Calculations on non-crystalline In–Al–O (26.8 at.% In, 13.2 at.% Al and 60 at.% O) with r2SCAN+rVV10 (remark: a learned potential made the glass; this method failed its lab check; its conductivities tend to be low) yield a Allen-Feldman thermal conductivity (100 K) of 0.412 W/(m K), a Allen-Feldman thermal conductivity (150 K) of 0.554 W/(m K), a Allen-Feldman thermal conductivity (200 K) of 0.655 W/(m K), a Allen-Feldman thermal conductivity (250 K) of 0.726 W/(m K), a Allen-Feldman thermal conductivity (400 K) of 0.839 W/(m K) and a Allen-Feldman thermal conductivity (500 K) of 0.874 W/(m K).
With r2SCAN+rVV10, we obtain for non-crystalline Si–La–Zr–O (24 at.% Si, 8.7 at.% La, 2.1 at.% Zr and 65.2 at.% O) (remark: a learned potential made the glass; this method failed its lab check; its conductivities tend to be low) a Allen-Feldman thermal conductivity (100 K) of 0.365 W/(m K), a Allen-Feldman thermal conductivity (150 K) of 0.486 W/(m K), a Allen-Feldman thermal conductivity (200 K) of 0.571 W/(m K), a Allen-Feldman thermal conductivity (250 K) of 0.632 W/(m K), a Allen-Feldman thermal conductivity (400 K) of 0.742 W/(m K) and a Allen-Feldman thermal conductivity (500 K) of 0.782 W/(m K).
Calculations on non-crystalline Hf–Si–O–N (27.9 at.% Hf, 10.3 at.% Si, 32.1 at.% O and 29.6 at.% N) with r2SCAN+rVV10 (remark: a learned potential made the glass; this method failed its lab check; its conductivities tend to be low) yield a Allen-Feldman thermal conductivity (600 K) of 0.892 W/(m K).
With r2SCAN+rVV10, we obtain for non-crystalline Al–Y–Si–O–N (25.5 at.% Al, 11 at.% Y, 5.9 at.% Si, 39.1 at.% O and 18.4 at.% N) (remark: a learned potential made the glass; this method failed its lab check; its conductivities tend to be low) a Allen-Feldman thermal conductivity (600 K) of 1.25 W/(m K).
With r2SCAN+rVV10, we obtain for non-crystalline SiC0.493 (ρ = 2.599 g/cm³) (remark: a learned potential made the glass; this method failed its lab check; its conductivities tend to be low) a Allen-Feldman thermal conductivity (600 K) of 1.02 W/(m K).
Calculations on non-crystalline InAsTeSe (atomic ratio In:As:Te:Se = 6:10:76:8) with r2SCAN+rVV10 (remark: a learned potential made the glass; this method failed its lab check; its conductivities tend to be low) yield a Allen-Feldman thermal conductivity (600 K) of 0.140 W/(m K).
With r2SCAN+rVV10, we obtain for amorphous Si58B42 oxide (remark: a learned potential made the glass; the cells have voids; this method failed its lab check; its conductivities tend to be low) a Allen-Feldman thermal conductivity (600 K) of 0.942 W/(m K).
Calculations on non-crystalline Ga–In–Zn–O (15.4 at.% Ga, 13.7 at.% In, 13.7 at.% Zn and 57.3 at.% O) with r2SCAN+rVV10 (remark: a learned potential made the glass; this method failed its lab check; its conductivities tend to be low) yield a Allen-Feldman thermal conductivity (600 K) of 0.863 W/(m K).
With r2SCAN+rVV10, we obtain for non-crystalline PTeSe (atomic ratio P:Te:Se = 5:25:70) (remark: a learned potential made the glass; this method failed its lab check; its conductivities tend to be low) a Allen-Feldman thermal conductivity (600 K) of 0.137 W/(m K).
Calculations on amorphous Ti42Bi33Nb25 oxide with r2SCAN+rVV10 (remark: a learned potential made the glass; this method failed its lab check; its conductivities tend to be low) yield a Allen-Feldman thermal conductivity (100 K) of 0.374 W/(m K), a Allen-Feldman thermal conductivity (150 K) of 0.531 W/(m K), a Allen-Feldman thermal conductivity (200 K) of 0.646 W/(m K), a Allen-Feldman thermal conductivity (250 K) of 0.729 W/(m K), a Allen-Feldman thermal conductivity (400 K) of 0.864 W/(m K) and a Allen-Feldman thermal conductivity (500 K) of 0.906 W/(m K).
Calculations on non-crystalline AsTe (atomic ratio As:Te = 35:65) with r2SCAN+rVV10 (remark: a learned potential made the glass; this method failed its lab check; its conductivities tend to be low) yield a Allen-Feldman thermal conductivity (600 K) of 0.136 W/(m K).
With r2SCAN+rVV10, we obtain for amorphous Si67La19Al14 oxynitride with 30% N (remark: a learned potential made the glass; this method failed its lab check; its conductivities tend to be low) a Allen-Feldman thermal conductivity (600 K) of 1.06 W/(m K).